Calculated properties

r2SCAN+rVV10 predicts that butanethiol adsorbed on clean Ru(0001) (1.01 nm² periodic slab model) has a molecular adsorption energy (negative if bound) of -2.08 eV.
optB88-vdW//r2SCAN+rVV10 gives phenol adsorbed on a-Si3N4 with an areal density of 4.3 per nm² for NH2 and 4.3 per nm² for NH (1.16 nm² periodic slab model) (remark: not checked against measurements; one patch of a glass that a learned potential made; the slab has a lower form) a molecular adsorption energy (negative if bound) of -1.17 eV.
r2SCAN+rVV10 predicts that H2O adsorbed on a full inhibitor layer of trichloro(propyl)silane (bound by Si(nPr)Cl3 + H* → SiC3H7Cl2* + HCl; 2.5 per nm²) on OH-terminated amorphous HfO2 (6.7 OH nm⁻²) (1.19 nm² periodic slab model) (remark: this method missed its lab check on layers' densities and losses; one patch of a glass that a learned potential made) has a molecular adsorption energy (negative if bound) of -0.83 eV.
optB88-vdW//r2SCAN+rVV10 predicts that HfCl4 adsorbed on amorphous SiO2 surface with 4.1 F atoms per nm² (1.45 nm² periodic slab model) (remark: not checked against measurements; one patch of a glass that a learned potential made; the slab has a lower form) has a molecular adsorption energy (negative if bound) of -0.72 eV.
r2SCAN+rVV10 gives Mo(CO)6 adsorbed on a full inhibitor layer of hexafluoroacetylacetone (enol) (bound by Hhfac → C5HO2F6* + ½ H2; 2.6 per nm²) on clean Mo(110) (1.54 nm² periodic slab model) (remark: not checked against measurements) a molecular adsorption energy (negative if bound) of -0.49 eV.
optB88-vdW//r2SCAN+rVV10 predicts that tricarbonyl(2,3-dimethylbutadiene)ruthenium adsorbed on OH-terminated amorphous TiO2 (4.1 OH nm⁻²) (1.46 nm² periodic slab model) (remark: not checked against measurements; one patch of a glass that a learned potential made) has a molecular adsorption energy (negative if bound) of -1.17 eV.
r2SCAN+rVV10 predicts that ethanol adsorbed on clean W(110) (1.13 nm² periodic slab model) has a molecular adsorption energy (negative if bound) of -1.14 eV.
rev-vdW-DF2//r2SCAN+rVV10 predicts that PH3 adsorbed on OH-terminated amorphous Al2O3 (7.2 OH nm⁻²) (1.11 nm² periodic slab model) (remark: not checked against measurements; includes a surface proton's move; one patch of a glass that a learned potential made; the slab has a lower form) has a molecular adsorption energy (negative if bound) of -0.44 eV.
r2SCAN+rVV10 gives WCl5 adsorbed on a full inhibitor layer of acetic acid (bound by AcOH → C2H3O2* + ½ H2; 5.6 per nm²) on bare TiN(100) (1.78 nm² cell) (remark: not checked against measurements; the adsorbed precursor is ionized, so this holds only at about one per cell) a molecular adsorption energy (negative if bound) of -1.44 eV.
r2SCAN+rVV10 gives tricarbonyl(trimethylenemethane)ruthenium adsorbed on a full inhibitor layer of diethyl sulfide (bound by Et2S → C4H9S* + ½ H2; 2.7 per nm²) on clean Cu(111) (1.48 nm² periodic slab model) (remark: not checked against measurements) a molecular adsorption energy (negative if bound) of -0.40 eV.